In2B3N5 [I-4m2] / r²SCAN / volume 9.1 Å³/atom